Simulation summary

| Formula | Space group | Functional | Magnetic moment [μB/atom] |
|---|---|---|---|
| GeSi$_{2}$O$_{6}$ | C2, #5 | r²SCAN | 0.00 |
| K3Mo4O12 | Im-3m | r²SCAN | 0.00 |
| HfTi$_{2}$In | P4/mmm, #123 | r²SCAN | 0.00 |
| In$_{3}$Zr$_{4}$SnTe$_{4}$ | P-42m, #111 | r²SCAN | 0.00 |
| RuC$_{3}$O$_{3}$Br$_{2}$ | C2/m, #12 | r2SCAN+rVV10 | 0.00 |
| LaCoSi | P4/nmm | r²SCAN | 0.00 |
| Mg2ZrIr2 | P41212 | r²SCAN | 0.00 |
| SiO2 | I-42d | r²SCAN | 0.00 |
| NiAs-type MgS | - | r²SCAN | 0.00 |
| AlWO4 | C2/m | r²SCAN | 0.00 |
| Ir$_{5}$Zn$_{2}$GaAl$_{2}$ | P4/mmm, #123 | GGA-PBEsol | 0.00 |
| Lu3InO | Pm-3m | r²SCAN | 0.00 |